Computed values

crystal & symmetry & system & method & calculated E$_g$ [eV] & expt. \\
\hline
K2Au2SeS & Pmc21 & - & HSE12 & 3.24 & - \\
rhombohedral aluminum monotelluride (AlTe) & R$\bar{3}$m, No. 166 & +1.5% biaxial strain in the (0001) plane & GW (G0W0@PBEsol) & 1.63 & - \\
monoclinic NaLiAu$_2$F$_8$ & C2/m, No. 12 & - & TASK & 2.86 & - \\
trigonal GaAl$_3$As$_2$Sb$_2$ & P3m1, No. 156 & - & HISS+SOC & 0.52 & - \\
orthorhombic Ag$_2$Au$_2$TeSe & Cmm2, No. 35 & - & M06-SX & 0.68 & - \\
NbIr & P4/mmm & - & vdW-DF3-opt1 & 0.00 & NbIr (phase not stated): band gap 0 eV (a metal, no gap) \\
tetragonal ZnTl$_2$Se$_4$ & P$\bar{4}$2m, No. 111 & - & HSE06 & 0.87 & - \\
monoclinic LuBiO$_4$ & C2/c, No. 15 & on the lattice of ScBiO4 & PBEsol & 0.63 & - \\
tetragonal YNiInSi$_2$ & I$\bar{4}$m2, No. 119 & - & HSE06 & 0.00 & - \\
orthorhombic TiPt$_4$Al & Cmmm, No. 65 & - & HSE06 & 0.00 & - \\
tetragonal HfZrZnIn & P4mm, No. 99 & - & LDA & 0.00 & - \\
orthorhombic ordered InP$_{0.8}$Sb$_{0.2}$ & Imm2, No. 44 & -2.4% biaxial strain in the (100) plane & r2SCAN & 0.64 & - \\
tetragonal KCaAs & P4/nmm, No. 129 & - & LDA & 1.35 & - \\
monoclinic silicon (Si) & P2$_1$/m, No. 11 & at 4 GPa & HSE06 & 0.77 & Si (diamond, Fd-3m) at ambient pressure: band gap 1.12 eV (300 K) \\
monoclinic Mg$_2$Zn$_2$Se$_3$S & C2, No. 5 & - & HSE06 & 3.19 & - \\
tetragonal Sr$_2$GaAuN & P4/mmm, No. 123 & - & r2SCAN+SOC & 0.00 & - \\
WC-type ruthenium monoboride & - & +3.6% biaxial strain in the (11-20) plane & HSE06 & 0.00 & - \\
orthorhombic LaIBr$_2$ & Cmc2$_1$, No. 36 & +1% uniaxial strain along [100] & HSE06+D3(BJ) & 3.45 & - \\
zinc-blende AlAs & F-43m & +1% biaxial strain in the (111) plane & TASK & 2.38 & unstrained AlAs (F-43m): band gap 2.17 eV (298 K) \\
Bi4S3OCl4 & P3m1 & - & BEEF-vdW & 1.82 & - \\
tetragonal SrCuRuGe$_2$ & I$\bar{4}$m2, No. 119 & - & HISS & 0.00 & - \\
Br6 Na2 Th1 & P$\bar{3}$1m & - & DD-RSH-CAM & 6.97 & - \\
Sr2AlAsO6 & Fm-3m & - & HSE06 & 3.29 & - \\
orthorhombic CuSn$_4$ & Ccce, No. 68 & +1% uniaxial strain along [010] & HISS & 0.00 & - \\